Calculated properties

At the r2SCAN+rVV10 level, the reaction OH* + iPrOH → OiPr* + H2O (iPrOH = isopropanol) on amorphous Al2O3 with 7.2 OH per nm² (1.11 nm² cell) (remark: one patch of a glass that a learned potential made; the slab has a lower form) shows a length of the Al-O bond created by the reaction, measured in the product of 1.72 Å.